First-principles data

1. HfTi3Se8 in P1: HSE06 (remark: doubtful: it includes the strain energy of another functional's geometry) energy relative to the composition-weighted average of HfSe2 and TiSe2 in their P21/c forms 10.17 meV/atom